First-principles data

We ran r2SCAN+rVV10 on r2SCAN geometries on an extra Hf atom in amorphous Si3N4 (mean over cells' lowest sites) (remark: not checked against measurements; a learned potential made the glass; the guest binds to a flaw of the glass in some cells) and found that its (+4/+2) defect level above the top of the valence band is 0.67 eV and its (+2/0) defect level above the top of the valence band is 1.13 eV.
We ran hybrid DFT (HSE06) on Sn on Zn's site in ZnTe (space group F-43m) (in its lowest form at each charge) (remark: not checked against measurements) and found that its (+1/0) defect level above the top of the valence band is 1.03 eV, its pressure dependence of the (+1/0) level above E_V, d(E_T − E_V)/dP is 20 meV/GPa and its shift per unit pressure of the (+1/0) trap depth measured from the conduction band edge, E_C − E_T is 89 meV/GPa.
We ran r2SCAN with HSE06 band edges + a polaron self-interaction correction on Cu on Al's site in Ga3AlP4 (space group P-43m) (an ordered alloy) (remark: less sure for a partly filled d or f shell; may be too deep; a charge may not be stable; this method missed its lab check) and found that its (-1/-2) defect level above the top of the valence band is 1.14 eV and its (-1/-2) defect level below the bottom of the conduction band is 1.15 eV.
We ran hybrid DFT (HSE06) on Mg on C's site next to Sn on C's site in C (space group Fd-3m) (in its lowest form at each charge) and found that its (0/-1) defect level above the top of the valence band is 4.86 eV, its pressure dependence of the (0/-1) level above E_V, d(E_T − E_V)/dP is 10 meV/GPa and its shift per unit pressure of the (0/-1) trap depth measured from the conduction band edge, E_C − E_T is -4 meV/GPa.
We ran hybrid DFT (HSE06) on a selenium-vacancy complex (Se(Si)–v(Si)) in diamond cubic Si (lowest-energy structure taken separately for each charge) (remark: the spin is unsure) and found that its (0/-1) defect level above the top of the valence band is 1.03 eV, its pressure dependence of the (0/-1) level above E_V, d(E_T − E_V)/dP is -31 meV/GPa and its shift per unit pressure of the (0/-1) trap depth measured from the conduction band edge, E_C − E_T is 13 meV/GPa.
When a gadolinium substitutional on silicon (Gd(Si)) in zircon-type HfSiO4 is calculated with r2SCAN with HSE06 band edges (remark: a charge may not be stable; the host's gap may be too narrow; the carriers probably lie mostly on the host's atoms; this method missed its lab check; 4f levels left out), the (+2/+1) defect level above the top of the valence band is 1.12 eV and the (+2/+1) defect level below the bottom of the conduction band is 6.12 eV.
We ran hybrid DFT (HSE06) on a vanadium substitutional on aluminum in luzonite Ga3AlAs4 (space group No. 215) (ordered phase of the alloy) (remark: less sure for a partly filled d or f shell; this method missed its lab check) and found that its (0/-1) defect level above the top of the valence band is 1.36 eV and its (0/-1) defect level below the bottom of the conduction band is 0.31 eV.
We ran DD-RSH-CAM on an antimony substitutional on gallium (Sb(Ga)) in GaAl3P4 (gallium aluminum phosphide) (space group No. 215) (ordered phase of the alloy) and found that its (+2/+1) defect level above the top of the valence band is 1.32 eV, its (+2/+1) defect level below the bottom of the conduction band is 1.14 eV, its (+1/0) defect level above the top of the valence band is 1.72 eV and its (+1/0) defect level below the bottom of the conduction band is 0.74 eV.
When Ce on Si's site in GeSi3 (space group P-4m2) (an ordered alloy, on the 2g site with 2 Si + 2 Ge neighbours at a mean 2.38 Å) is calculated with hybrid DFT (HSE06) (remark: less sure for a partly filled d or f shell; a charge may not be stable; this method missed its lab check), the (+1/0) defect level above the top of the valence band is 0.43 eV, the (+1/0) defect level below the bottom of the conduction band is 0.48 eV, the (0/-1) defect level above the top of the valence band is 0.50 eV and the (0/-1) defect level below the bottom of the conduction band is 0.41 eV.
When the nitrogen-oxygen pair (N(C)–O(C)) in 4H-SiC (space group No. 186) (C h site and C k site, spin polarization 1 μB at q=0, 0 μB at q=-1, metastable atomic arrangement at q=-1) is calculated with HISS (remark: one charge is never the lowest (negative U); this method missed its lab check), the (0/-1) defect level above the top of the valence band is 3.50 eV and the (0/-1) defect level below the bottom of the conduction band is 0.18 eV.
When In-for-Si substitution in a freestanding monolayer of WSi2N4 is calculated with r2SCAN+rVV10 + spin-orbit coupling (remark: a shallow level, mostly set by the cell's size; depends on the cell's size; such values missed their lab check), the (0/-1) defect level above the top of the valence band is 0.41 eV, the (0/-1) defect level below the bottom of the conduction band is 1.82 eV and the ε(0/-1) vs. vacuum is -4.80 eV.
When the aluminum-aluminum pair (Al(Hf)–Al(Hf)) in monoclinic HfO2 (space group No. 14) (total magnetic moment 0 μB for q = 0 and 1 μB for q = -1, metastable configuration at q = -1) is calculated with HISS (remark: one charge is never the lowest (negative U); this method missed its lab check), the (0/-1) defect level above the top of the valence band is 2.99 eV and the (0/-1) defect level below the bottom of the conduction band is 3.59 eV.